Calculated properties

rhombohedral Sn<sub>2</sub>BiTe (space group R-3m, no. 166) by r2SCAN+rVV10 → formation energy -0.05 eV/atom
PdIn7V7O28(SO4) (space group P1) by r2SCANh → formation energy -2.12 eV/atom